1. Si-N bond breaking by H2O (HF-assisted, aqueous, Si3N4 cluster model Si(NH2)3-NH2), 3 further explicit waters, etchant at 1 mol/L, associative path: LC-ωPBE-D3(BJ)/SMD//B3LYP-D4 (remark: this method missed its lab check) G(INT4, adduct) − G(separated reactants) at 25 °C -13.2 kJ mol⁻¹, ΔG‡ of TS3 (step with 2 H transfers) with respect to the separated reactants at 25 °C -10.2 kJ mol⁻¹, G(fifth intermediate, adduct) − G(separated reactants) at 25 °C -75.7 kJ mol⁻¹, Gibbs free energy change at 25 °C on going from the separated reactants to transition state 4 (breaking of the Si-N bond) -29.2 kJ mol⁻¹, free energy of the product complex with respect to the isolated reactants at 25 °C -112.8 kJ mol⁻¹
2. gas-phase ion-pair formation e⁻ + AlMe2(NHtBu) → AlMe2⁻ + NHtBu⁺ (rearranged) + e⁻: PBE0-D3(BJ)//ωB97X-D3(BJ) (remark: not checked against measurements) 0 K thermochemical threshold energy 8.32 eV
3. amorphous indium gallium zinc oxide with an atomic ratio of In:Ga:Zn = 2:1:1, O atom (bonded to 3 In; 3.80 Å from the defect) at an O vacancy (charge +2; the missing O was bonded to 3 In and 1 Zn; nearest metals In at 2.2 Å, In at 2.2 Å, In at 2.4 Å, Zn at 2.9 Å and In at 3.6 Å): r²SCAN (remark: such values missed their lab check; a learned potential made the glass; includes a lasting rearrangement of the glass) ¹⁷O NMR quadrupolar coupling parameter C_Q 2.95 MHz, quadrupolar asymmetry 0.57
4. 4H-SiC (P63mc), Fe on Si's site, 4H polytype, charge 0, spin 2, on the hexagonal site of Si, about Cs symmetry, nucleus: Si with 4 C at 1.86 to 1.89 Å, 3.09 Å from the atom with the most spin, the lower in isotropic coupling's size of 2 such: DD-PBE0 on HSE06 geometries (remark: the isotropic part lacks core polarization) ²⁹Si Fermi contact term -3.83 MHz, axial spin-dipolar term b of the ²⁹Si A-tensor (A∥ = a_iso + 2b) -0.93 MHz
5. hafnium zirconium oxide HfZrO4 (Pc), Hf-site Mg, net spin 0 μB at charge 0 and 1 μB at charge -1: HISS (remark: the same atoms are lower as another defect; one charge is never the lowest (negative U); one vibration describes it poorly; from an extrapolated curve; such barriers missed their lab check, and real ones can be far lower) Eb,n (classical, CC diagram, q = 0 before capture) 0.04 eV, Marcus electron-capture barrier, q = 0 0.00 eV
6. a-InGaZnO4 cooled at a rate of 270 × 10¹² K/s, O atom (bonded to 1 In and 3 Zn; 3.60 Å from the defect) at an O vacancy holding one H (charge -1; as H on metal; the missing O was bonded to 1 In and 2 Ga; nearest metals Ga at 1.7 Å, Ga at 1.8 Å, In at 2.5 Å, Ga at 3.4 Å and Zn at 3.4 Å): r²SCAN (remark: such values missed their lab check; a learned potential made the glass; metals trap two of the electrons, and in HSE06 such forms are almost never as stable as charge +1; includes a lasting rearrangement of the glass; the sign means little, as η is near 1) ¹⁷O NMR quadrupolar coupling parameter C_Q -1.32 MHz, quadrupolar asymmetry 0.92
7. Al(CH3)Br2(ads) → Al(CH3)Br(ads) + Br(ads) on Al-terminated Al3Ta(110): RPBE//rev-vdW-DF2 (remark: this method puts whole depositions too far uphill) reaction energy with each species adsorbed separately 0.28 eV
8. Ir (Fm-3m), substitutional Mo on the Ir site at the (111) intrinsic stacking fault: r²SCAN (remark: this method missed its lab check) Δγ per 1% of sites (dilute random solution estimate) -22.4 mJ/m²
9. amorphous SiO2 with 4.1 OH groups/nm², C atom (in C3H8ClOSi; bonded to 2 H and 2 C) of the adsorbed product of the step O-Si(nPr)Cl2* + H2O → O-Si(nPr)Cl(OH)* + HCl (earlier: Si(nPr)Cl3 binds at O-H and loses Cl as HCl), coverage 0.69 per nm²: r²SCAN on r²SCAN+rVV10 geometries (remark: one small patch, and a learned potential made the glass; the surface is metastable, as it has a lower form; the product may have lower forms) ground-state partial charge on C from Bader analysis 0.07 e, Bader atomic charge q(C) in the core-hole final state, hole charge counted -1.06 e, Bader electrons gained by the adsorbate upon core-hole creation (overestimates the charge transfer) 0.05
10. monoclinic P21/c HfO2 with 6.25% cation-site Y doping and 1.56% of O sites vacant for charge compensation, clamped to the polar phase's (111) plane at +3% biaxial strain, in its own lowest orientation, one quasi-random Hf30Y2O63 cell: r²SCAN+rVV10 mean Born charge of yttrium 3.95 e, mean Born charge of hafnium 5.12 e, mean Born charge of oxygen -2.56 e
11. Si-I, substitutional Te, charge +1, spin 1/2, about Td symmetry, nucleus: Si with 4 Si at 2.36 Å, 4.26 Å from the atom with the most spin, mean of 12 alike: HSE (remark: probably depends on the cell's size; sensitive to the k-mesh; rough, as it's sensitive to the k-mesh; the isotropic part lacks core polarization) ²⁹Si Fermi contact term -5.38 MHz, axial spin-dipolar term b of the ²⁹Si A-tensor (A∥ = a_iso + 2b) -0.07 MHz
12. reaction [TaO(OH)3(H2O)2] + C10H16N2O8 ⇌ [Ta(C10H12N2O8)(OH)(H2O)] + 4 H2O in aqueous solution, ligand, in any protonation state: ethylenediaminetetraacetate: PBE0-D3(BJ)/SMD//B3LYP-D4 with no outer waters (remark: not checked against measurements, and ωB97M-V/SMD's mean absolute error on binding constants is 8.1 log units) log K at 25 °C 19.8
13. CCHCCHO(ads) → CCHO(ads) + CHC(ads) on Mo(321): rev-vdW-DF2 (remark: this method missed its lab check) barrier height from the adsorbed reactant to the transition state 0.50 eV
14. gas-phase reaction Al(CH3)3 + Si(OH)(OSiH3)3 → Al(OSi(OSiH3)3)(CH3)2 + CH4, second reactant: a molecular model of a lone silanol; surface modeled: silica: transition-state theory with Eckart tunneling on r²SCAN-D4//ωB97X-D3(BJ) (remark: not checked against measurements; overstated, as the saddle lies below the reactants) log10 k at 100 °C (high-pressure limit, k in cm³ molecule⁻¹ s⁻¹) -10.9, log10 k at 200 °C (high-pressure limit, k in cm³ molecule⁻¹ s⁻¹) -12.0, log10 k at 300 °C (high-pressure limit, k in cm³ molecule⁻¹ s⁻¹) -12.7, log10 k at 400 °C (high-pressure limit, k in cm³ molecule⁻¹ s⁻¹) -13.2
15. ferroelectric orthorhombic HfO2, Hf-site W, in its lowest form at each charge: HSE (remark: the supercell may bias an open shell's anisotropy; not checked against measurements) thermodynamic transition level ε(+1/0) relative to the valence band maximum at a hydrostatic volumetric strain of -1.5% 3.478 eV, thermodynamic transition level ε(+1/0) relative to the valence band maximum at a hydrostatic volumetric strain of +1.5% 3.401 eV, (+1/0) charge transition level above the VBM at -2% biaxial strain in the (001) plane 3.494 eV, Fermi level above EV at which the stable charge state changes between +1 and 0, at -1% strain under uniaxial stress along [100] 3.415 eV, Fermi level above EV at which the stable charge state changes between +1 and 0, at +1% strain under uniaxial stress along [100] 3.454 eV
16. bare Ru(0001), band of the Mo-Cl stretch of Cl bonded to Mo and Ru (mixed with the Ru-Cl stretch of Cl bonded to Mo and Ru; one mode per cell) at the reacting site after the step MoO2Cl2 → MoOCl2* + O*, 1.0 nm² cell: r²SCAN+rVV10 (remark: the product may have lower forms) mean length of the bonds involved in the stretch 2.388 Å, axial component of the bond's Cartesian interatomic force constant 7.2 eV/Å², weight of the assigned motion in the band 60 %
17. gas-phase dissociative ionization e⁻ + C3F8 → i-C3F7⁺ + F + 2 e⁻, parent molecule: octafluoropropane: PBE0-D3(BJ)//ωB97X-D3(BJ) 0 K thermochemical threshold energy 14.84 eV
18. Cu (Fm-3m), cleavage along a (111) plane doped with V at Cu sites, 4.52 V per nm² or 1 per 4 primitive cells of the plane, neutral cell, cut between atomic planes 2.06 Å apart: r²SCAN (remark: not checked against measurements) Griffith work of fracture after relaxation (both fracture surfaces together) 3.18 J m-2
19. reaction Mo((CH3)3CN)* → Mo* + (CH3)3CN* on Mo/Si-terminated tetragonal MoSi2(110): rev-vdW-DF2 (remark: this method missed its lab check; the saddle is mainly another motion than the bond's breaking) barrier height from the adsorbed reactant to the transition state 0.34 eV
20. breaking of the Si-N bond by H2PO4⁻(aq) in SiN_x modeled as the cluster Si(NHSiH3)2F-NHSiH3, 3 further explicit waters, etchant at 1 mol/L, associative path: ωB97M-V/SMD//B3LYP-D4 (remark: this method missed its lab check) free energy of the product complex with respect to the isolated reactants at 25 °C -6.9 kJ mol⁻¹
21. zirconium silicide ZrSi2 (Cmcm), Zr lattice sites left vacant at random, 11.8 per 100 lattice sites, or 35% of the Zr sites: GGA-PBEsol (remark: many defects may have changed form on relaxing; a cell changed shape, which a film might not allow) typical Zr–Zr NN distance 3.36 Å, typical distance d(Zr–Si) to the closest Si atom 2.65 Å, typical Si–Si NN distance 2.44 Å
22. the reaction Si2H6* → SiH3SiH2* + H* on Si-terminated C54-TiSi2(111) precovered with 4.4 CH3CH(CH3)O per nm², 1.36 nm² cell: rev-vdW-DF2 (remark: this method missed its lab check on clean surfaces' barriers; the surface itself rearranges; the layer rearranges into a lower form than its reference; an adsorbed state may be short-lived; the layer has a lower arrangement that the search missed; counts from the reactant's rearranged layer; the top may be too high, as its layer is in a higher form than the reactant's; the search may have missed a lower arrangement of the layer; the barrier may be far too high, as the top wasn't joined to the reactant; no saddle, as the path falls straight to the products; further bonds break past the saddle) barrier along the proposed path, relative to the adsorbed reactant 0.96 eV
23. interstitial F in a stack of monoclinic HfO2(010) between TiN(001) electrodes with 3.7 more O per nm², 2.6 Å from the electrode's outer plane at interface 1, 9.4×10¹³ per cm²: r²SCAN (remark: one site in one model; includes a wider rearrangement of the stack; not checked against measurements) E^f at EF of the metal electrode, vs. F2 molecules -3.30 eV
24. Ga-doped antipolar orthorhombic Pbca Hf0.5Zr0.5O2 with 6.25% Ga on the cation sites and 1.56% charge-compensating O vacancies on the O sites, clamped to the polar phase's (111) plane at -2% biaxial strain, in its own lowest orientation, one quasi-random Hf15Zr15Ga2O63 cell: HSE06 on r²SCAN+rVV10 geometries (remark: not checked against measurements; the monoclinic phase is strongly distorted) total energy minus that of the monoclinic film 25.7 meV per formula unit